First-principles data

Crystal, Space group, System, Method, Theoretical smallest direct gap [eV]
AlB₅N₆, #187, P = 2 GPa, HSE06@PBE, 5.199
barium titanium tin oxide Ba₂TiSnO₆, #25, ε_biax = +1.2% in the (100) plane, PBE, 2.036
beryllium chloride BeCl₂, #164, -, HSE06@PBE, 7.675
tungsten molybdenum silicide WMo₂Si₆, #21, "under biaxial strain of +1.5% in the (010) plane, other dimensions fixed", HSEsol, 1.074